Computed values

1. lithium bismuth telluride (LiBiTe<sub>2</sub>) [P4mm]: r2SCAN magnetic moment 0.0 μB/atom
2. Cs<sub>6</sub>InPb<sub>8</sub> intermetallic [R-3]: r2SCAN+rVV10 magnetic moment 0.0 μB/atom
3. HSeY [P6<sub>3</sub>/mmc]: r2SCAN magnetic moment 0.0 μB/atom
4. rubidium sodium beryllium fluoride (RbNaBe<sub>2</sub>F<sub>6</sub>) [P1]: r2SCAN+rVV10 magnetic moment 0.0 μB/atom
5. Li<sub>2</sub>LaMg intermetallic [Cmcm]: r2SCAN magnetic moment 0.0 μB/atom
6. CsO<sub>8</sub>P<sub>2</sub>Ta [P2<sub>1</sub>/m]: r2SCAN magnetic moment 0.0 μB/atom
7. LiNiSb [P63/mmc]: r2SCAN magnetic moment 0.0 μB/atom
8. Zr<sub>7</sub>Zn intermetallic [Fmm2]: PBEsol magnetic moment 0.0 μB/atom